compound  system  method  remark  result
clean W(110)  reaction AlMe2(OiPr) → AlC4H10O* + CH3* (AlMe2(OiPr) = isopropoxodimethylaluminium) at a full inhibitor layer of aniline (bound by aniline → C6H6N* + ½ H2; 2.7 per nm²), less one molecule per cell,, surface cell area 1.48 nm², p = 10 Pa  transition-state theory on optB88-vdW//r2SCAN+rVV10  not checked against measurements; the product can fall back, so it assumes a further step that takes 1 s; with estimated vibrations  log10 of the net rate per site in s⁻¹, ignoring competing reactions (150 °C) 2.1; log10 of the net rate per site in s⁻¹, ignoring competing reactions (250 °C) 1.7; log10 of the net rate per site in s⁻¹, ignoring competing reactions (350 °C) 0.8
amorphous HfO₂ with 6.7 OH per 100 Å² of surface  bis(tert-butylimido)bis(dimethylamido)molybdenum adsorbed, surface cell area 2.39 nm², p = 10 Pa  transition-state theory on HSE06-D3(BJ)//r2SCAN+rVV10  not checked against measurements; one patch of a glass that a learned potential made  log10 of the equilibrium fractional coverage by the intact molecule, ignoring reactions (250 °C) -3.2
bare TiN(100) surface  reaction Ru(tmm)(CO)3 → Ru(tmm)(CO)2* + CO* (Ru(tmm)(CO)3 = tricarbonyl(trimethylenemethane)ruthenium) at a full inhibitor layer of isopropanol (bound by iPrOH → C3H7O* + ½ H2; 5.0 per nm²), less one molecule per cell,, cell footprint 1.78 nm²  rev-vdW-DF2//r2SCAN+rVV10  not checked against measurements; from a constrained structure, not a true saddle; the top may be a constrained point on the way into the layer  transition-state energy (relative to the separated reactants) 1.08 eV; shift of the transition-state energy by the inhibitor (inhibited less uninhibited surface, each at its best site) 1.38 eV
bare Cu(111)  reaction Ru(tmm)(CO)3 → Ru(CO)3* + tmm* (Ru(tmm)(CO)3 = tricarbonyl(trimethylenemethane)ruthenium) at a full inhibitor layer of butanoic acid (bound by nPrCOOH → C4H7O2* + ½ H2; 6.1 per nm²), less one molecule per cell,, 1.48 nm² cell  r2SCAN+rVV10  an unconfirmed saddle; the inhibitors move aside, over an unknown barrier  reacting Ru-C distance at the transition state (shortest of 4) 3.41 Å; reacting Ru-C distance at the transition state (longest of 4) 4.65 Å; reacting C-Cu distance at the transition state 3.01 Å